Calculated properties

## MgZnSn2As4 in I-4
r2SCAN+rVV10 results
max. principal κ_L (300 K, BTE, r2SCAN): 12.48 W/m-K

## cubic CeO(100) in Fm-3m
r²SCAN results
surface energy: 1.0 J m-2

## Na5AsS4Br2 in Amm2, (120) surface
r2SCAN+rVV10 results
surface energy: 0.3 J m-2

## Kurrol's salt (NaPO3) in P21/c
r²SCAN results
r2SCAN phonon thermal conductivity in the a direction at 300 K from Boltzmann transport theory: 1.00 W/m-K
BTE-calculated b-direction phonon thermal conductivity κ_ph at 300 K in r2SCAN: 1.69 W/m-K
c-axis κ_lat at 300 K from first-principles Boltzmann transport (r²SCAN): 1.00 W/m-K
MFP below which phonons contribute 50% of κ_lat at 300 K (r²SCAN, BTE): 3.2 nm
directionally averaged lattice thermal conductivity κ_l at 300 K for a monoisotopic composition (Peierls–Boltzmann equation, r2SCAN): 1.21 W/m-K
four-phonon scattering rate of heat-carrying phonons normalized to their total rate at 300 K (Boltzmann equation, r2SCAN functional): 28.6 %

## monoclinic KC2N3 in P21/c
HSE06, without spin-orbit coupling results
theoretical band gap energy E_g of the photodiode material: 5.01 eV

## orthorhombic K2PbO3 in Cmc21
r²SCAN results
E_form: -1.4 eV atom⁻¹

## monoclinic HfVO4 in P2/c
r2SCAN+U results
E_form: -3.2 eV atom⁻¹

## tetragonal Sc3ZrCu2 in P4/mmm
r2SCAN+rVV10 results
total magnetic moment per atom: 0.0 Bohr magnetons per atom

## Sr3NiOs2O9 in P-3m1, (01-12) surface
r²SCAN results
remark: may be polar
surface energy: 1.4 J m-2

## CuCr2O4 in I41/amd, temperature: 300
Boltzmann equation in the hybrid HSE06 results
average phonon linewidth-to-frequency ratio at 300 K from the Boltzmann transport equation with HSE06: 2.20 %

## tetragonal LiNpSb2 in P4/nmm
r²SCAN results
total magnetic moment per atom: 0.0 Bohr magnetons per atom

## tetragonal V2B in I4/m
r²SCAN results
mass density: 5.99 g/cc
formation energy with respect to competing phases: 48 meV/atom
E_coh per atom: 5.79 eV atom⁻¹
DOS at the Fermi level: 0.61 per eV per atom